First-principles data

1. hexagonal Ti(0001) on top of cubic ZnS(111)B, fit 3: r2SCAN+rVV10 shortest distance across 2.41 Å, interface dipole -0.565 eV